First-principles data

Within r2SCAN meta-GGA, Mo8Si15 (space group C2/m, No. 12) is found to have a theoretical bandgap of 0.00 eV.
Within r2SCAN+rVV10, ordered In0.5Ga0.5N (space group Pmc21, No. 26) is found to have an average volume per atom of 13.2 A^3/atom.